First-principles data

Calculations on Rb2TlAgCl6 (Fm-3m) with r2SCAN+rVV10 yield a net magnetic moment μ of 0.0 μB/atom.